Within DFT-r2SCAN, Ta4Mo in I4/m, tetragonal is found to have an average DOS within approximately ±0.2 eV of the Fermi level of 0.978 states/eV per atom.
a NiAgZn4(1 0 0) slab in C2/m, monoclinic (17.2-Å-thick slab) was studied in DFT-HSE06 (remark: doubtful), where its average DOS within approximately ±0.2 eV of the Fermi level equals 0.214 states/eV per atom.